Calculated properties

Calculations on a Ni dopant on a Co site (Ni_Co) in MnRhCoSi (F-43m, cubic) (sublattice concentration 1/8) with DFT-r2SCAN yield a lattice constant a of 5.804 Å, a mean distance from the doped site to its 8 nearest neighbours of 2.538 Å and a change in volume per atom of 0.454 %.
Calculations on a Ca dopant on a Sr site (Ca_Sr) in Sr2Pd3GaGe4 (C222, orthorhombic) (sublattice concentration 1/6) with DFT-PBEsol yield a lattice constant a of 6.041 Å, a lattice constant b of 6.052 Å, a lattice constant c of 10.58 Å, a mean distance from the doped site to its 16 nearest neighbours of 3.318 Å and a change in volume per atom of -0.761 %.
Calculations on Sr2AuGe3 (Fmmm, orthorhombic) with DFT-r2SCAN yield a lattice constant a of 8.656 Å, a lattice constant b of 9.285 Å and a lattice constant c of 14.95 Å.
Calculations on TiNbCN (I41md, tetragonal) with DFT-r2SCAN yield a lattice constant a of 4.363 Å, a lattice constant c of 8.778 Å, a density of 6.630 g/cm³, a mean distance to the nearest neighbour of 2.133 Å and a shortest distance between two atoms of 2.087 Å.
Calculations on a sheet of HfVS2Se2 with DFT-PBEsol yield a lattice constant a of 3.445 Å, a lattice constant b of 6.001 Å and a height between the outermost atoms of 3.162 Å.
With r2SCAN+D3(BJ), we obtain for a Te dopant on a Se site (Te_Se) (site 6 of 7) in ordered TiPtS0.5Se3.5 (P3m1, trigonal) (sublattice concentration 1/21) a lattice constant a of 3.629 Å, a lattice constant c of 22.89 Å, a mean distance from the doped site to its 3 nearest neighbours of 2.778 Å and a change in volume per atom of 1.284 %.
With DFT-PBEsol, we obtain for a Ru dopant on a Fe site (Ru_Fe) (8-fold site) in Fe5Al6 (C2/m, monoclinic) (sublattice concentration 1/15) a lattice constant a of 7.120 Å, a lattice constant b of 11.85 Å, a lattice constant c of 3.993 Å, a mean distance from the doped site to its 8 nearest neighbours of 2.486 Å and a change in volume per atom of 1.163 %.
Calculations on ordered CdS0.8Se0.2 (R-3m, rhombohedral) with DFT-r2SCAN yield a lattice constant a of 3.889 Å, a lattice constant c of 47.63 Å, a density of 6.141 g/cm³, a mean distance to the nearest neighbour of 2.743 Å and a shortest distance between two atoms of 2.736 Å.
With DFT-r2SCAN, we obtain for an Al dopant on a Zn site (Al_Zn) (site 1 of 3) in Sr2Pd3CuZn4 (P-4m2, tetragonal) (12.5% Al doping) a lattice constant a of 4.339 Å, a mean distance from the doped site to its 4 nearest neighbours of 2.513 Å and a change in volume per atom of 0.384 %.
Calculations on a vanadium dopant on a Ta site (14-fold site) in Ta6MnAl6 (R-3m, rhombohedral) (sublattice concentration 1/24) with DFT-r2SCAN (remark: not the ground state) yield a lattice constant a of 5.112 Å, a lattice constant c of 27.28 Å, a mean distance from the doped site to its nearest neighbour of 2.379 Å and a change in volume per atom of -0.556 %.
With DFT-PBEsol, we obtain for rock-salt InTe a lattice constant a of 6.157 Å. In experiments on it, a = 6.154 Å (NaCl type, metastable, retained from high pressure, X-ray powder diffraction).
With DFT-r2SCAN, we obtain for PdSn4 (P4/nbm) a lattice constant a of 6.484 Å, a lattice constant c of 5.742 Å, a density of 7.996 g/cm³, a mean distance to the nearest neighbour of 2.813 Å and a shortest distance between two atoms of 2.813 Å.